Simulation summary

SbMoN in P4/nmm was studied in DFT (PBEsol), where its density of states within about 0.2 eV of the Fermi level equals 0.283 states/eV per atom, its Drude plasma energy (mean over directions) equals 1.561 eV, its Drude plasma energy (in the basal plane) equals 1.883 eV, its Drude plasma energy (along c) equals 0.468 eV, its resistivity times mean free path, ρλ (mean over directions) equals 44.05 10⁻¹⁶ Ω m² and its resistivity times mean free path, ρλ (in the basal plane) equals 32.16 10⁻¹⁶ Ω m².